Calculated properties

Co3Ag2Cu2 in R3m by r2SCAN → DOS within ~0.4 eV of E_F 0.571 states/eV per atom, spin polarisation near the Fermi level -53.67 %, highest spin moment of any atom 2.030 μB
RuIr₂Cu₂Al₄ in C2, manganese substituting for ruthenium, 1 in 4 by LDA → DOS within ~0.4 eV of E_F 0.642 states/eV per atom, spin polarisation near the Fermi level 4.12 %, total magnetic moment per cell 2.317 μB, highest spin moment of any atom 1.460 μB
PdNi2Ge4 in R-3m, Cu substituting for Ni, 1 in 8 by rev-vdW-DF2 → DOS within ~0.4 eV of E_F 0.367 states/eV per atom
La5Ir2O12 in C2/m, Mn substituting for Ir, 1 in 4 by PBEsol → DOS within ~0.4 eV of E_F 0.252 states/eV per atom, spin polarisation near the Fermi level 16.21 %, total magnetic moment per cell 1.426 μB, highest spin moment of any atom 2.453 μB
Ca₆Mg₃Cu₁₀Au₂Ga₉ in C2, middle pair by r2SCAN → DOS within ~0.4 eV of E_F 0.441 states/eV per atom, energy of the pair relative to the two isolated defects 0.018 eV
VIr₈ in I4/mmm, neutral vacant iridium site (next to 10 Ir and 2 V), 27-atom cell by PBEsol → DOS within ~0.4 eV of E_F 0.950 states/eV per atom
FePt₉Cu₂ in P4/mmm, neutral iron antisite on the copper site, 48-atom cell by PBEsol (remark: not the ground state) → DOS within ~0.4 eV of E_F 0.891 states/eV per atom, spin polarisation near the Fermi level -10.92 %, total magnetic moment per cell 19.68 μB, highest spin moment of any atom 3.209 μB
Ti₃C₂Si in P6₃/mmc, tin substituting for silicon, 1 in 8 by HSE06 → DOS within ~0.4 eV of E_F 0.253 states/eV per atom
La₆P₅S in C2/m, yttrium substituting for lanthanum (site 2 of 2), 1 in 18 by PBEsol → DOS within ~0.4 eV of E_F 0.206 states/eV per atom
RhPt₅ in P4/mmm by r2SCAN → DOS within ~0.4 eV of E_F 1.466 states/eV per atom
HfTiNb₂Co₂Si₄ in Cm by PBEsol → DOS within ~0.4 eV of E_F 0.611 states/eV per atom, excess enthalpy over a mechanical mixture of C2/m HfNbCoSi₂ and C2/m TiNbCoSi₂ 3.933 meV per atom
ZrPd₆Ga in P4/mmm by TASK → DOS within ~0.4 eV of E_F 0.340 states/eV per atom